Q: What does optB88-vdW//r2SCAN+rVV10 give for tricarbonyl(1,3-cyclohexadiene)ruthenium adsorbed on a full inhibitor layer of acetylacetone (enol) (bound by Hacac → C5H7O2* + ½ H2; 2.5 per nm²), less one molecule per cell, on bare Ru(0001) (1.57 nm² cell) (remark: not checked against measurements)?
A: The molecular adsorption energy (negative if bound) is -2.48 eV.